Computed values

When GaSb:Zn ([Zn] = 10^20.21 cm⁻³, growth temperature 700 °C, anion share 0.61) is calculated with our DFT code (r2SCAN), the log10 of the holes per cm³ is 20.21, the acceptor level is 0.0106 eV, the log10 of the compensating charge per cm³ is 14.62 and the supersaturation is -0.439 eV.
We ran VASP (PBEsol with hybrid band edges) on 4H-SiC with aluminum doping of 10^19.25 cm⁻³ for a growth temperature of 1900 °C and an anion share of 0.8 and found that its log10 of the holes per cm³ is 16.84, its acceptor level is 0.354 eV, its log10 of the compensating charge per cm³ is 16.08, its log10 of the solubility per cm³ is 19.93 and its supersaturation is -0.499 eV.
When ZnTe:P ([P] = 10^17.8 cm⁻³, growth temperature 900 °C, anion share 0.35) is calculated with HSE (33% exchange) defect energies with mass action, the log10 of the holes per cm³ is 17.69, the log10 of the compensating charge per cm³ is 13.48 and the supersaturation is -0.700 eV.
We ran our DFT code (r2SCAN) on GaSe:Zn ([Zn] = 10^17.5 cm⁻³, growth temperature 700 °C, anion share 1) and found that its log10 of the holes per cm³ is 16.94, its acceptor level is 0.149 eV, its log10 of the solubility per cm³ is 17.73 and its supersaturation is -0.0812 eV.
When SnSe, doped with 10^19 cm⁻³ Na, grown at 700 °C with anion share 0.7 is calculated with VASP (PBEsol with hybrid band edges), the log10 of the holes per cm³ is 19.45, the log10 of the compensating charge per cm³ is 15.77, the log10 of the solubility per cm³ is 20.34 and the supersaturation is -0.468 eV.
When Ge, doped with 10^19.75 cm⁻³ Ga, grown at 850 °C is calculated with VASP (PBEsol with hybrid band edges), the log10 of the holes per cm³ is 19.75, the log10 of the compensating charge per cm³ is 12.14, the log10 of the solubility per cm³ is 20.63 and the supersaturation is -0.552 eV.
When GaAs:Be ([Be] = 10^19.25 cm⁻³, growth temperature 900 °C, anion share 0.54) is calculated with our DFT code (r2SCAN), the log10 of the holes per cm³ is 19.25, the log10 of the compensating charge per cm³ is 13.66, the log10 of the solubility per cm³ is 20.74 and the supersaturation is -0.819 eV.